VZrS4 [#187], +1% (0001) biaxial strain, out-of-plane dimension fixed | DFT-PBE | calculated bandgap energy 0.00 eV
vacancy-ordered double perovskite Cs2SnBr6 [Fm-3m] | DFT-PBEsol | calculated bandgap energy 1.26 eV